When a neutral copper interstitial defect in TaCs₂OCl₅ (space group #107) (36-atom cell, from the pure elements) is calculated with r²SCAN+D3(BJ) (remark: doubtful: it includes the strain energy of another functional's geometry), the defect formation enthalpy ΔH_f is 1.96 eV.